Simulation summary

crystal & symmetry & system & method & e²qQ/h of ²⁷Al [MHz] & spin-up minus spin-down electron count in the atom's Voronoi cell [electrons] \\
\hline
corundum (Al$_{2}$O$_{3}$) & - & interstitial N atom (N$_{i}$), charge 0, spin 1/2, about C1 symmetry, nucleus: Al with 5 O at 1.83 to 2.08 Å and 1 N at 1.92 Å, 1.92 Å from the atom with the most spin & r2SCAN on HSE06 geometries & -9.11 & -0.003 \\
wurtzite AlN & P6$_{3}$mc & vacancy on the Al sublattice (V$_{Al}$), charge 0, spin 3/2, about C3v symmetry, nucleus: Al with 4 N at 1.89 to 1.91 Å, 5.94 Å from the atom with the most spin & r2SCAN on HSE06 geometries & 2.70 & -0.002 \\